Within the study of a defect (r2SCAN, against HSE06's band edges), a B-on-P substitution in zinc indium tin phosphide ZnIn2SnP4 (space group I-42m) is found to have a defect's formation energy in mid-gap, under the growth that favours it of 3.13 eV.